First-principles data

1. the transition state of the gas-phase ligand exchange Ir(Me-amd)(CO)2 + Al(CH3)3 → Ir(CH3)(CO)2 + Al(Me-amd)(CH3)2, singlet path, step 1 of 2; Me-amd: N,N'-dimethylacetamidinate: ωB97X-D3(BJ) iridium–nitrogen distance for the bond that the reaction cleaves 2.13 Å, Mayer bond order of the Ir–N bond broken in the reaction 0.64, aluminum–carbon distance for the bond that the reaction cleaves 2.07 Å, Mayer bond order of the Al–C bond broken in the reaction 0.83, d(Ir–C) for the bond formed by the reaction 2.50 Å, Mayer bond order of the Ir–C bond formed in the reaction 0.23
2. amorphous mixed oxide of indium, gallium and zinc in the atomic proportions 2:3:1, O atom (bonded to 1 Ga and 2 Zn; 3.25 Å from the defect) at an O vacancy holding two H (charge +2; as one H on metal and a hydroxyl; the missing O was bonded to 1 In and 2 Ga; nearest metals Ga at 1.9 Å, In at 1.9 Å, Ga at 3.1 Å, Ga at 3.2 Å and Ga at 3.6 Å): LAK on r²SCAN geometries (remark: such values missed their lab check; a learned potential made the glass; includes a lasting rearrangement of the glass) NQCC C_Q for ¹⁷O 3.61 MHz
3. cubic BN (F-43m, #216), N primary knock-on atom (PKA), primary knock-on atom with 4 bonds to B, initial kinetic energy 29.7 eV, directed along [1 0.08 0.09], 55° from head-on with a bonded neighbor, aimed 0.5 Å wide of the N atom 3.6 Å ahead, one 184-atom simulation at 0 K: RPBE on r²SCAN geometries (remark: not checked against measurements) E_stored (relaxed defect configuration) 15.26 eV
4. Zn diffusion along the (10-13)[1-210] symmetric tilt grain boundary in hcp Ru: RPBE (remark: the same calculation in r2SCAN missed its lab check) activation energy for diffusion along [1-210] (including any defect formation energy) 2.88 eV, activation energy for diffusion along [30-3-2] (including any defect formation energy) 4.48 eV, activation energy difference relative to bulk diffusion, along the easiest direction -1.52 eV, effective boundary activation energy with segregation, Q_gb + E_seg, minus the bulk activation energy (lowest-Q direction) -2.12 eV
5. bare alpha-Al2O3 (0001), C atom (bonded to 3 H and N; C-N 1.49 Å; one of 2 alike) of intact adsorbed Ta(NMe2)5, adsorbed at a surface density of 0.73 × 10¹⁴ per cm²: r²SCAN ΔSCF on r²SCAN+rVV10 geometries (remark: not checked against measurements; partly dissociated, with a bond stretched by over 18%; at best metastable, as a reacted form is lower) C 1s CLS relative to the C bound to 3 H and N in gas-phase PDMAT -0.30 eV, initial-state part of the C 1s shift (relative to C bonded to 3 H and N in gaseous Ta(NMe2)5) 0.52 eV, final-state (screening) part of the C 1s shift (relative to C bonded to 3 H and N in gaseous Ta(NMe2)5) -0.82 eV
6. isolated Co atom dissolved in a-SiOₓ of composition x = 1.5, in charge state +2, E_F = (E_VBM + E_CBM)/2, averaged over the most favourable site per cell: r²SCAN+rVV10 on r²SCAN geometries (remark: not checked against measurements; the glass is a bond-switching model) incorporation energy with respect to bulk Co 4.97 eV, E_sol (ref. free Co atom) 0.08 eV
7. AlAs (space group F-43m) doped with 6.8×10²⁰ cm⁻³ S occupying 3.12% of the As sublattice, periodic dopant array, charge state q = 0, cell fixed to the undoped r2SCAN lattice, local symmetry -43m: r²SCAN (remark: not checked against measurements) average S nearest-neighbor distance 2.471 Å, displacement of the S atom from its ideal lattice site 0.00 Å, average bond length of the replaced host atom before doping 2.459 Å
8. BAs (space group F-43m) doped with 5.7×10²⁰ cm⁻³ Sn occupying 1.56% of the B sublattice, periodically doped with neutral impurities, r2SCAN cell parameters from before doping, excluding SOC: TASK on r²SCAN geometries (remark: not checked against measurements) E_F relative to the CB edge (undoped host, rigid bands, equal number of added electrons) 0.205 eV, rigid-band DOS at E_F of the host at the same n-type carrier concentration 4.4e+21 per eV per cm³
9. Mg_Al at an interfacial Al dangling bond with three N back-bonds in Si3N4 on the polar faces of Al0.25Ga0.75N, in Al0.25Ga0.75N, 0.7 Å from the metal-polar Al0.25Ga0.75N(0001)/Si3N4 interface (no. 1): HSE (remark: one site in one model; a hybrid's energy for a metal is a doubtful reference; not checked against measurements) passivation reaction energy (negative if exothermic) exchanging atoms with hcp Mg and fcc Al (Fermi level at mid-gap of Al0.25Ga0.75N) 0.82 eV
10. monoclinic HfO2 (P21/c), Al on Hf's site next to Nb on Hf's site, charge +1, spin 1/2, about C1 symmetry, nucleus: Hf with 7 O at 2.03 to 2.28 Å, 2.28 Å from the atom with the most spin: HSE (remark: a lower, rearranged state exists; the isotropic part lacks core polarization) hafnium-177 hyperfine interaction tensor eigenvalue closest to zero -13.5 MHz, ¹⁷⁷Hf A-tensor eigenvalue of intermediate magnitude -14.3 MHz, largest-magnitude principal value of the ¹⁷⁷Hf hyperfine tensor -16.2 MHz
11. bare RuO2(110), ordered monolayer of the amine C8H19N (R-NH2 → RNH2*, R = octyl), 3.4 molecules per nm², 2 per cell: r²SCAN+rVV10 on rev-vdW-DF2 geometries (remark: this kind of calculation missed its lab check; r2SCAN+rVV10's magnetism here may be an artefact; such changes were mostly too negative; without spin, though the layer may be magnetic) work function shift ΔΦ on coating -1.85 eV
12. α-cristobalite SiO2(101) surface with 2.4 OSi(CH3)3 and 2.4 OH groups per nm², surface O atom (bonded to H and Si, and to Si of the adsorbate; 3.2 Å below the adsorbate-free surface's top heavy atom) beside intact adsorbed SiF2, adsorbed at a surface density of 0.61 × 10¹⁴ per cm²: r²SCAN+rVV10 (remark: one of several forms of this termination; at best metastable, as a reacted form is lower) bonded O–H distance 0.97 Å, bonded O–Si distance 1.68 Å, O–Si bond length to the adsorbate 2.10 Å